Crystal & Symmetry & System & Theory & Result \\
\hline
Al2AsBi & P-4m2 & - & WC & theoretical electronic band gap 0.2 eV \\
WSe2 & - & two-dimensional crystal, bilayer, parallel stacking, Se over Se & rev-vdW-DF2 & a-axis lattice constant 3.300 Å; mean nearest-neighbor separation 2.544 Å; geometric thickness (center to center of the outermost atoms) 10.55 Å; centre-to-centre interlayer spacing 7.178 Å \\
BiSbSe2Te & - & sheet, two layers, turned 180°, Se over Sb & PBE+D3(BJ) & theoretical electronic band gap 0.6 eV \\
trigonal Al2VSbO8 & P3m1, No. 156 & (1+1) SL & optB88-vdW & volume 23 Å³ per atom \\